rhombohedral magnesium tin nitride [R3m, No. 160], S on the N site (next to 3 Mg and 1 Sn), 1 in 14 by PBE+D3 (remark: doubtful: it includes the strain energy of another functional's geometry) → substitution energy E_sub -0.98 eV